Computed values

1. non-crystalline Ga-Zn oxide of metal composition Ga:Zn = 1:5, Zn atom (bonded to 4 O; 2.44 Å from the defect) at interstitial H (charge -1; as a hydroxyl; nearest metals Zn at 2.2 Å, Zn at 2.4 Å, Zn at 2.4 Å, Zn at 2.4 Å and Zn at 2.8 Å): HSE06 on r2SCAN geometries (remark: such values missed their lab check; a learned potential made the glass; it may ionize in a larger cell; metals trap two of the electrons, and in HSE06 such forms are almost never as stable as charge +1; includes a lasting rearrangement of the glass) nuclear quadrupole coupling constant C_Q of ⁶⁷Zn -12.0 MHz
2. non-crystalline In-Zn oxide of metal composition In:Zn = 1:2, Zn atom (bonded to 4 O; 3.30 Å from the defect) at an O vacancy holding two H (charge +2; as one H on metal and a hydroxyl; the missing O was bonded to 1 In and 3 Zn; nearest metals Zn at 1.7 Å, In at 1.9 Å, Zn at 2.2 Å, Zn at 2.7 Å and In at 3.3 Å): r2SCAN (remark: such values missed their lab check; a learned potential made the glass) nuclear quadrupole coupling constant C_Q of ⁶⁷Zn 25.6 MHz, η$_{Q}$ 0.52
3. amorphous Ga-Zn oxide (Ga:Zn = 1:2), Zn atom (bonded to 4 O; to 5 O without the defect; 3.34 Å from the defect) at interstitial H (charge -1; as H on metal; nearest metals Zn at 1.7 Å, Zn at 1.8 Å, Zn at 2.7 Å, Zn at 3.0 Å and Zn at 3.3 Å): LAK on r2SCAN geometries (remark: such values missed their lab check; a learned potential made the glass; usually not the lowest form at this charge; includes a lasting rearrangement of the glass) nuclear quadrupole coupling constant C_Q of ⁶⁷Zn 19.3 MHz
4. non-crystalline In-Zn oxide of metal composition In:Zn = 1:5, Zn atom (neighbours O at 1.97, 1.98 and 2.01 Å; H at 1.58 Å; nearest metal Zn at 2.72 Å; 1.58 Å from the defect) at interstitial H (charge -1; as H on metal; nearest metals Zn at 1.6 Å, Zn at 1.8 Å, Zn at 2.2 Å, Zn at 3.3 Å and Zn at 3.3 Å): r2SCAN (remark: such values missed their lab check; a learned potential made the glass; usually not the lowest form at this charge; includes a lasting rearrangement of the glass) nuclear quadrupole coupling constant C_Q of ⁶⁷Zn -19.2 MHz, η$_{Q}$ 0.34
5. amorphous InGaZnO4 of low density (5.24 g/cm³), Zn atom (neighbours O at 1.86 and 1.97 Å; H at 1.57 Å; nearest metal Ga at 2.99 Å; 1.57 Å from the defect) at an O vacancy with one H 3.7 Å away (charge -1; as H on metal; the missing O was bonded to 1 In and 2 Zn; the metals nearest to the vacant site are In at 1.7 Å, Zn at 1.8 Å, Zn at 1.9 Å, Zn at 2.5 Å and Zn at 3.2 Å): LAK on r2SCAN geometries (remark: such values missed their lab check; a learned potential made the glass; metals trap two of the electrons, and in HSE06 such forms are almost never as stable as charge +1) nuclear quadrupole coupling constant C_Q of ⁶⁷Zn 52.3 MHz, η$_{Q}$ 0.52
6. non-crystalline In-Zn oxide of metal composition In:Zn = 1:3, Zn atom (bonded to 4 O at 1.94 to 1.98 Å), undefected host, quenched structure no. 6: LAK on r2SCAN geometries (remark: such values missed their lab check; a learned potential made the glass) nuclear quadrupole coupling constant C_Q of ⁶⁷Zn 17.1 MHz
7. non-crystalline Ga-Zn oxide of metal composition Ga:Zn = 1:1, Zn atom (bonded to 4 O at 1.93 to 2.03 Å) (the lower in coupling of 2 such), undefected host, quenched structure no. 4: LAK on r2SCAN geometries (remark: such values missed their lab check; a learned potential made the glass; the sign means little, as η is near 1) nuclear quadrupole coupling constant C_Q of ⁶⁷Zn 15.7 MHz
8. non-crystalline In-Zn oxide of metal composition In:Zn = 1:1, Zn atom (bonded to 4 O; 3.55 Å from the defect) at an O vacancy holding one H (charge -1; as H on metal; the missing O was bonded to 1 In and 3 Zn; nearest metals Zn at 2.2 Å, Zn at 2.2 Å, Zn at 2.2 Å, In at 2.3 Å and Zn at 2.7 Å): r2SCAN (remark: such values missed their lab check; a learned potential made the glass; it may ionize in a larger cell; metals trap two of the electrons, and in HSE06 such forms are almost never as stable as charge +1) nuclear quadrupole coupling constant C_Q of ⁶⁷Zn -31.5 MHz, η$_{Q}$ 0.24
9. amorphous multicomponent oxide with In, Ga and Zn cations in a mole ratio of 1:3:6, Zn atom (bonded to 4 O; 3.62 Å from the defect) at interstitial H (charge +1; as a hydroxyl; nearest metals Ga at 2.4 Å, Ga at 2.5 Å, Zn at 2.8 Å, In at 3.4 Å and Zn at 3.5 Å): r2SCAN (remark: such values missed their lab check; a learned potential made the glass) nuclear quadrupole coupling constant C_Q of ⁶⁷Zn -18.2 MHz, η$_{Q}$ 0.79
10. amorphous multicomponent oxide with In, Ga and Zn cations in a mole ratio of 2:1:3, Zn atom (bonded to 5 O at 1.95 to 2.18 Å), undefected host, quenched structure no. 5: r2SCAN with semicore states (remark: such values missed their lab check; a learned potential made the glass) nuclear quadrupole coupling constant C_Q of ⁶⁷Zn -26.5 MHz